Ru4Al7In5 (space group Cm) by r²SCAN => average distance between In and its 2 nearest neighbours 2.630 Å, average distance between Al and its 2 nearest neighbours 2.554 Å